DFT results

monoclinic HfO2, O-site P, O site type: 4 × Hf at mean 2.20 Å, spin polarization 1 μB at q = +4 and 0 μB at q = +3 / HISS (remark: it has rearranged away from the named sites; one charge is never the lowest (negative U); an unsure charge correction; such values missed their lab check) / spectral width of the emission at T = 0 K (e⁻ capture, initial q = +4) 0.51 eV